Within DFT (PBEsol), Ni6AgAuZn4 (space group I4/mmm) (remark: without LO-TO splitting) is found to have a highest Γ-point phonon frequency of 267 cm-1.

Within vdW-DF3-opt1, Ca₅Ga₄Sn (space group P4/mmm, #123) (remark: doubtful: it includes the strain energy of another functional's geometry) is found to have a formation energy from the elements of -0.54 eV atom⁻¹.

Within DFT (PBEsol), Ti₄Al₃ (space group P6/mmm, #191) (under uniaxial strain of -1% in the [112̄0] direction) is found to have an electronic density of states near the Fermi level (within about 0.2 eV) of 0.589 states/eV per atom, a strain energy of 1.278 meV per atom and a tension-positive uniaxial stress of -2.558 GPa.

Within DFT (PBEsol), Ta₂VFe₃ (space group R3̄m, #166) ((0001) plane strained biaxially by +4.5%) is found to have an electronic density of states near the Fermi level (within about 0.2 eV) of 1.358 states/eV per atom, a max. atomic spin moment ms of 0.000 μB, a strain energy of 61.05 meV per atom and a direction-averaged in-plane stress σip (positive for tension) of 16.20 GPa.

Within r2SCAN meta-GGA, AuCu₂Al (space group F4̄3m, #216) is found to have an atomic volume of 13.7 Å^3/atom.

pyrite-type SiN₂ (under uniaxial strain of +2.4% in the [001] direction) was studied in HSE06 hybrid DFT, where its mass density equals 4.246 g/cm^3, its ⟨dNN⟩ equals 1.599 angstrom, its distance from nitrogen to the closest atom in its first coordination shell equals 1.459 angstrom, its longest N bond length in the first coordination shell equals 1.459 angstrom and its strain averaged over the two transverse directions equals -0.351 %.

Within r2SCAN meta-GGA, Cu₂InAlO₄ (space group P2/m, #10) ((100) plane strained biaxially by -1%) is found to have a longest O bond length in the first coordination shell of 2.189 angstrom and a (100) out-of-plane strain of 1.043 %.

CH₇P₇Se₄ (space group Pc, #7) was studied in rVV10, where its formation energy from the elements equals 0.13 eV atom⁻¹.

Within WC, Mg₅TeSe₄ (space group Immm, #71) ((100) plane strained biaxially by +2%) is found to have a theoretical energy band gap of 0.65 eV.

MoWIr₄Ga₂ (space group P4/mmm, #123) was studied in HSE06 hybrid DFT, where its theoretical energy band gap equals 0.00 eV.

BAsH₅Br (space group Cmc2₁, #36) was studied in r2SCAN+D3(BJ), where its strong optical absorption onset E_onset at 10 μm⁻¹ equals 5.444 eV, its 589 nm reflectivity equals 8.369 %, its refractive index at a wavelength of 589 nm equals 1.814, its k at 589 nm equals 0.000, its refractive index at a wavelength of 193 nm equals 2.329 and its k at 193 nm equals 0.582.

K2Cu (space group P6/mmm) was studied in DFT (PBEsol), where its elastic constant C44 equals 1.66 GPa.

LiZrCoPb (space group F-43m) was studied in HSE06 hybrid DFT, where its theoretical energy band gap equals 1.41 eV.

Experiment gives Ca2SnO4 (Pbam) a band gap of 5.05 eV. Within evGW0@r2SCAN, Ca₂SnO₄ (space group I4/mmm, #139) is found to have a theoretical energy band gap of 5.16 eV.

Within DFT-LDA, NbOF₂ (space group P4/mmm, #123) is found to have an atomic volume of 15.5 Å^3/atom.

Within r2SCAN+D3(BJ), C₄H₆N₄O₃Se₂ (space group P1̄, #2) (remark: doubtful) is found to have a harmonic mean of the directional hole effective masses of 5.952 m0.

Within DFT (PBEsol), K₂Ag₂TiS₄ (space group C222, #21) (C222 chemical order, 100% hetero-pairs) is found to have a theoretical energy band gap of 1.55 eV.

Within PET-OMat-S (machine-learned potential), TaMo₂CN₂ (space group P3m1, #156) is found to have an elastic constant C44 of 166.1 GPa, a VRH Poisson's ratio of 0.265, a longitudinal wave speed cL in a polycrystal of 7.370 km/s, a shear sound speed (polycrystalline) of 4.169 km/s and a θD from elastic constants of 629.4 K.

Within PBEsol+DMFT, SrVO2H (space group P4/mmm) is found to have a largest paramagnetic-state d-shell local moment at long times of 1.836 μB, a largest instantaneous d-electron local moment of 2.196 μB and a mass enhancement factor of 5.983.

Within SevenNet-l3i5 (machine-learned potential), HfZrCSi (space group R3m, #160) is found to have a compression modulus of 159 GPa.

PbCoS₂ (space group P4/nmm, #129) (without spin polarization) was studied in r2SCAN meta-GGA (remark: doubtful: it includes the strain energy of another functional's geometry), where its energy relative to the ferromagnetically initialized state equals 45.21 meV per Co atom.

Within DFT (PBEsol), CoAg (space group P4/nmm) is found to have an atomic orbital magnetic moment (most magnetic element) of 0.069 μB, a VRH Poisson's ratio of 0.343, a longitudinal wave speed cL in a polycrystal of 4.637 km/s, a shear sound speed (polycrystalline) of 2.265 km/s and a θD from elastic constants of 317.2 K.

Within DFT-LDA, SrO₂ (space group I4/mmm, #139) ([100] axis strained by +2%, remaining dimensions unchanged) is found to have a strain energy of 3.187 meV per atom and a tension-positive uniaxial stress of 3.784 GPa.

NiPtCuAl₃ (space group Pmm2, #25) (under 5 GPa pressure) was studied in PET-OMat-S (machine-learned potential), where its atomic volume equals 15.6 Å^3/atom.